DFT results

A Zn atom (bonded to 5 O; to 4 O without the defect; 3.05 Å from the defect) at an O vacancy (charge +2; the missing O was bonded to 3 In; nearest metals In at 2.1 Å, In at 2.3 Å, In at 2.9 Å, Zn at 2.9 Å and Zn at 3.1 Å) in amorphous InZnO_x (In/Zn = 1/5) was studied in r²SCAN (remark: not checked against measurements; a learned potential made the glass; includes a lasting rearrangement of the glass; without the cell's charged background, about 0.2 eV higher per unit of positive charge; with the core hole its sign may differ), where its Zn 1s binding energy shift without final-state effects, relative to the Zn average in the defect-free film equals -0.18 eV and its initial-state Zn 1s core-level shift (CLS) from the same atom's binding energy in the pristine structure equals -0.37 eV.

Within PBEsol, Re3N in P-6m2 (r2SCAN structure) is found to have a ρ₀λ product along a (constant mean free path approximation) of 10.4 ×10⁻¹⁶ Ω m², a ρλ along the c axis at constant λ of 6.16 ×10⁻¹⁶ Ω m² and a resistivity-mean free path product ρλ in the constant-λ approximation (from the orientationally averaged conductivity) of 8.44 ×10⁻¹⁶ Ω m².

A lattice Si atom given an initial recoil energy in SiC in P6₃mc (single 20.6 eV recoil event, 4H structure, one of the nonequivalent lattice sites, 4-fold coordinated by C, 192-atom simulation cell, T = 0 K, initial velocity along [1 -0.01 -0.99 -0.23] at 4° to a nearest-neighbor direction, aimed 0.1 Å wide of the C atom 1.9 Å ahead) was studied in RPBE on r²SCAN geometries (remark: not checked against measurements), where its trajectory maximum of E_pot − E_pot(perfect crystal) equals 16.24 eV.

Within r²SCAN ΔSCF, an O atom (neighbours In at 2.08 Å (which has 5 O), In at 2.10 Å (4 O), In at 2.17 Å (6 O); 2.85 Å from the defect) at an O vacancy (charge 0; the missing O was bonded to 1 In, 1 Ga and 2 Zn; nearest metals Ga at 1.7 Å, Zn at 1.7 Å, In at 2.6 Å, Zn at 2.8 Å and Ga at 3.7 Å) in amorphous InGaZnO4 (cooled at 3 K/ps) (remark: not checked against measurements; a learned potential made the glass) is found to have a ΔEB(O 1s) with respect to the pristine-film O average of -0.51 eV.

Within HSE06 on r²SCAN geometries, a Zn atom (bonded to 4 O and 1 H; to 4 O without the defect; 1.83 Å from the defect) at interstitial H (charge -1; as H on metal; nearest metals Zn at 1.6 Å, Zn at 1.8 Å, Zn at 1.8 Å, Zn at 2.5 Å and Zn at 3.3 Å) in amorphous InZnO_x (In/Zn = 1/3) (remark: such values missed their lab check; a learned potential made the glass; usually not the lowest form at this charge) is found to have a ⁶⁷Zn C_Q of 10.5 MHz.

the gas-phase reaction Ba(dmap)2 + H2O → Ba(OH)(dmap) + Hdmap (dmap: 1-dimethylamino-2-propoxo) was studied in transition-state theory on PBE0-D3(BJ) (remark: not checked against measurements; the saddle lies below the separated products; the reactants first form a complex; the barrier from the reactants' complex may be much higher; at the collision or kT/h limit), where its log10 of the pseudo-first-order rate constant in s⁻¹ at 100 Pa of co-reactant and 400 °C equals 6.9.

Within PBEsol + transition-state theory with r²SCAN vibrations, a vacant Ti site at the Si-terminated (111) surface of C54-phase TiSi₂ (ideal cut, with a the shortest axis and c the longest) (remark: the same calculation in r2SCAN missed its lab check on pure metals' adatoms; a lower path may exist; another, rearranged cut of this plane is lower) is found to have a log10 of the defect diffusivity along [1̄10] in cm²/s at 300 °C of -24.5, a log10 of the surface mass-transport diffusivity δD (cm³/s) at 100 °C along [1̄10], stoichiometric crystal of -59.7, a log10 of the surface mass-transport diffusivity δD (cm³/s) at 300 °C along [1̄10], stoichiometric crystal of -41.2 and a log10 of the surface mass-transport diffusivity δD (cm³/s) at 400 °C along [1̄10], stoichiometric crystal of -36.1.

The reaction MoO2Cl* + H2 → MoHO2* + HCl on amorphous MoO3 with 4.1 OH per nm² (a model of molybdenum's native oxide), carrying the product of O-H* + MoO2Cl2 → O-MoO2Cl* + HCl (1.46 nm² supercell) was studied in optB88-vdW//r²SCAN+rVV10 (remark: not checked against measurements; one patch of a glass that a learned potential made; the precursor's own reaction is doubtful), where its final-state energy with products adsorbed, relative to reactants at infinite separation equals 0.95 eV, its ΔE_rxn (separated reactants → separated products) equals 1.31 eV, its energy of the separated products relative to the separated reactants, with surface annealing equals 1.14 eV and its product desorption energy equals 0.36 eV.